Simulation summary

| Formula | Symmetry | System | Functional | Remark | Result |
|---|---|---|---|---|---|
| Ca2Ag3Ga3 | Pm | +1.5% biaxial strain in the (010) plane | GGA-PBEsol | - | density of states within about 0.2 eV of the Fermi level 0.483 states/eV per atom |
| NaCl-type lanthanum monoarsenide | - | (001)-plane biaxial strain: -3.6%, cell clamped out of plane | GGA-PBEsol | doubtful | density of states within about 0.2 eV of the Fermi level 0.127 states/eV per atom |
| ZrTiNi2Si4 | Pm | +4.5% biaxial strain in the (010) plane, other dimensions held | LDA | - | density of states within about 0.2 eV of the Fermi level 0.360 states/eV per atom; energy relative to the unstrained cell 52.40 meV/atom; mean in-plane stress, positive in tension 12.76 GPa |
| Ti₄AlC₂Sn | P-6m2, hexagonal | - | GGA-PBE | - | density of states within about 0.2 eV of the Fermi level 0.351 states/eV per atom |
| Si5Ge4Sn | R3m | -1.6% biaxial strain in the (0001) plane | GGA-PBE | - | density of states within about 0.2 eV of the Fermi level 0.102 states/eV per atom; energy relative to the unstrained cell 6.166 meV/atom; mean in-plane stress, positive in tension -2.596 GPa |
| Fe3Co2 | Fmmm | +2% biaxial strain in the (100) plane | GGA-PBEsol | - | density of states within about 0.2 eV of the Fermi level 1.129 states/eV per atom; spin polarisation near the Fermi level -38.69 %; largest spin moment on one atom 2.433 μB; energy relative to the unstrained cell 5.649 meV/atom; mean in-plane stress, positive in tension 4.428 GPa |
| YReRu₂Si₂ | Cmmm, orthorhombic | - | AM05 | - | density of states within about 0.2 eV of the Fermi level 0.826 states/eV per atom |
| VTaCSi | R3m, rhombohedral | at 10 GPa | GGA-PBEsol | - | density of states within about 0.2 eV of the Fermi level 0.888 states/eV per atom; mean Fermi velocity 3.484 10⁵ m/s |
| Ta₂WMo₂ | Fmmm, orthorhombic | - | GGA-PBEsol | - | density of states within about 0.2 eV of the Fermi level 0.550 states/eV per atom |
| Zr₅C₂N₃ | R-3m, rhombohedral | at 8 GPa | GGA-PBEsol | - | density of states within about 0.2 eV of the Fermi level 0.242 states/eV per atom |
| HfZr | P-6m2 | +3% biaxial strain in the (0001) plane | GGA-PBEsol | - | density of states within about 0.2 eV of the Fermi level 0.878 states/eV per atom; mean Fermi velocity 3.239 10⁵ m/s; energy relative to the unstrained cell 21.75 meV/atom; mean in-plane stress, positive in tension 5.047 GPa |
| CoNiO₃ | R-3, rhombohedral | (0001)-plane biaxial strain: -4.5% | LDA | - | density of states within about 0.2 eV of the Fermi level 0.459 states/eV per atom; spin polarisation near the Fermi level 71.35 %; largest spin moment on one atom 0.703 μB |
| NaCd₄As₃ | R-3m, rhombohedral | - | GGA-PBEsol | - | density of states within about 0.2 eV of the Fermi level 0.043 states/eV per atom |
| Mg₂AuAg | Fm-3m, cubic | (111)-plane biaxial strain: -3% | r²SCAN+rVV10 | - | density of states within about 0.2 eV of the Fermi level 0.243 states/eV per atom; mean Fermi velocity 13.42 10⁵ m/s |
| ordered NbS₁.₅Se₀.₅ | - | atomically thin sheet | GGA-PBEsol | - | density of states within about 0.2 eV of the Fermi level 0.814 states/eV per atom; mean in-plane Young's modulus of the sheet 92.20 N/m |
| NbW₃S₈ | - | atomically thin sheet | GGA-PBE | - | density of states within about 0.2 eV of the Fermi level 0.307 states/eV per atom |